First-principles data

When near-interface V_O in a HfO2/SiO2/Si(001) heterostructure (a-SiO2 on the top Si(001) face, 2.2 Å into the SiO2 from interface 1, site coordination 2 Si) is calculated with HSE06 (remark: one site in one model; this method missed its lab check), the isotropic HFCC (29Si) of the atom with the largest spin population, charge state +1 is -1273.5 MHz. When interstitial H near the Si4O5N2/Si(001) interface (0.9 Å from interface 2 into the Si, q = +1: bonded to 1 N, q = -1: bonded to 1 Si) is calculated with HSE06 (remark: one site in one model; this method missed its lab check), the isotropic HFCC (29Si) of the atom with the largest spin population, charge state 0 is -220.5 MHz. When interstitial hydrogen near the interface of a pseudomorphic Si0.75Ge0.25 layer on Si(001) (4.1 Å into the Si from interface 1, bonded to 2 Si at charge +1, bonded to 1 Si at charge -1) is calculated with HSE06 (remark: one site in one model; this method missed its lab check), the isotropic HFCC (29Si) of the atom with the largest spin population, charge state 0 is -110.5 MHz. We ran HSE06 on a single Si vacancy in the near-interface region of Si3N4 on (001)-oriented Si (9.3 Å into the Si from interface 2, at a site bonded to 4 Si) (remark: one site in one model; the defect moves or rebonds away from this site; this method missed its lab check) and found that its isotropic HFCC (29Si) of the atom with the largest spin population, charge state -1 is -268.8 MHz. We ran HSE06 on dangling bond on a silicon atom with two Si and one O nearest neighbors, in the vicinity of the SiO2/Si(001) interface (1.3 Å from interface 1 on the Si side) (remark: one site in one model; this method missed its lab check) and found that its isotropic HFCC (29Si) of the atom with the largest spin population, charge state 0 is -437.6 MHz. When a dangling bond on a Si atom with two Si-Ge bonds and one Si-O bond near the interface of a HfO2/SiO2 gate stack on Si0.75Ge0.25(001) pseudomorphically strained to Si (0.4 Å into the Si0.75Ge0.25 from interface 4, lower (001) face of Si0.75Ge0.25 against SiO2) is calculated with HSE06 (remark: one site in one model; this method missed its lab check), the isotropic HFCC (29Si) of the atom with the largest spin population, charge state 0 is -480.3 MHz. We ran HSE06 on an O vacancy with added 2 H near the interface of SiO2 on the polar faces of 4H-SiC (0.9 Å into the amorphous SiO2 from interface 1, the Si face (0001) of 4H-SiC against SiO2) (remark: one site in one model; this method missed its lab check) and found that its isotropic HFCC (29Si) of the atom with the largest spin population, charge state +1 is -558.3 MHz. We ran HSE06 on an N vacancy near the interface of Si3N4 on the polar faces of Al0.25Ga0.75N (5.3 Å into the amorphous Si3N4 from interface 2, the N face, (000-1), of Al0.25Ga0.75N against Si3N4, at a site bonded to 3 Si) (remark: one site in one model; this method missed its lab check) and found that its isotropic HFCC (29Si) of the atom with the largest spin population, charge state 0 is -627.5 MHz.